First-principles data

Calculations on atomic N adsorbed on diamond(100)-(2×1), with one H on each dimer atom (adsorbate loading of 0.99 per nm²) with r²SCAN+rVV10 (remark: at best metastable, as a reacted form is lower in r2SCAN+rVV10) yield a min. nonbonded d(N···H), N in adsorbate, H in surface of 2.65 Å.